Calculated properties

An O atom (bonded to 2 In and 1 Ga at 1.83 to 2.19 Å) in low-density non-crystalline InGaZnO4 (mass density 5.53 g/cm³) (melt-quench model no. 5, without defects) was studied in r2SCAN with semicore states (remark: such values missed their lab check; a learned potential made the glass), where its ¹⁷O quadrupole coupling constant (C_Q) equals 5.26 MHz.